Calculated properties

Calculations on AlO6ScY2 in No. 187 with rSCAN yield a calculated minimum direct energy gap of 3.590 eV.

With LDA, we obtain for Cd2GeO4Zn in No. 38 (pressure: 6 GPa) a V/N of 11.5 Å3/atom.

Calculations on InSbPAs in Pmm2 with SCAN (remark: doubtful) yield a ⟨vF⟩ of 9.906 10⁵ m/s.

With PBEsol, we obtain for ordered Hf0.5Zr0.5NF in No. 115 an orientationally averaged effective hole mass (harmonic average) of 1.465 m₀, a shear modulus (VRH average) of 81.20 GPa, a polycrystalline Young's modulus (Hill) of 217.2 GPa, an elastic stiffness c11 of 328.1 GPa and an elastic stiffness c12 of 237.0 GPa.